DFT results

With r²SCAN+rVV10, we obtain for InSnSe3 in P-1 an In 5s orbital occupancy per atom of 1.1, an occupied In 5s band center relative to the Fermi level of -6.12 eV, an In 5p orbital occupancy per atom of 1.6, a Sn 5s orbital occupancy per atom of 1.5, an occupied Sn 5s band center relative to the Fermi level of -6.90 eV and a Sn 5p orbital occupancy per atom of 1.9.
Calculations on Cd(VO)2(PO4)2 in No. 43 with r²SCAN+U yield an O 2p orbital occupancy per atom of 5.0 and a band center ε_2p − E_VBM of occupied O states of -3.84 eV.
With r²SCAN+rVV10, we obtain for UC10O2N2H10Cl4 in No. 2 a U 5f orbital occupancy per atom of 2.7, a band center ε_5f − E_VBM of occupied U states of -1.51 eV, a C 2p orbital occupancy per atom of 2.7, a band center ε_2p − E_VBM of occupied C states of -4.88 eV, an O 2p orbital occupancy per atom of 4.3 and a band center ε_2p − E_VBM of occupied O states of -2.40 eV.
Calculations on strontium silver aluminum silicide (SrAg2AlSi) in No. 44 with DFT (r2SCAN) yield an Ag 4d orbital occupancy per atom of 9.8, an occupied Ag 4d band center relative to the Fermi level of -5.28 eV, an Al 3p orbital occupancy per atom of 2.5, an occupied Al 3p band center relative to the Fermi level of -3.02 eV, a Si 3p orbital occupancy per atom of 3.5 and an occupied Si 3p band center relative to the Fermi level of -2.81 eV.
Calculations on yttrium indium germanide (Y2In5Ge) in No. 47 with DFT (r2SCAN) yield a Ge 4s orbital occupancy per atom of 1.5, an occupied Ge 4s band center relative to the Fermi level of -8.10 eV, a Ge 4p orbital occupancy per atom of 2.6 and an occupied Ge 4p band center relative to the Fermi level of -2.86 eV.
Calculations on WFePt4 in P4/mmm with DFT (r2SCAN) yield a W 5d orbital occupancy per atom of 4.9, an occupied W 5d band center relative to the Fermi level of -3.50 eV, a Fe 3d orbital occupancy per atom of 6.5, an occupied Fe 3d band center relative to the Fermi level of -3.57 eV, a Pt 5d orbital occupancy per atom of 9.0 and an occupied Pt 5d band center relative to the Fermi level of -3.79 eV.
With DFT (r2SCAN), we obtain for intermetallic HfZr14Ta in No. 38 a Hf 5d orbital occupancy per atom of 2.9, an occupied Hf 5d band center relative to the Fermi level of -1.46 eV, a Zr 4d orbital occupancy per atom of 3.1, an occupied Zr 4d band center relative to the Fermi level of -1.43 eV, a Ta 5d orbital occupancy per atom of 4.1 and an occupied Ta 5d band center relative to the Fermi level of -1.55 eV.
With DFT (r2SCAN), we obtain for intermetallic Mg2IrAu in No. 225 an Ir 5d orbital occupancy per atom of 8.7, an occupied Ir 5d band center relative to the Fermi level of -2.14 eV, an Au 5d orbital occupancy per atom of 9.8 and an occupied Au 5d band center relative to the Fermi level of -5.34 eV.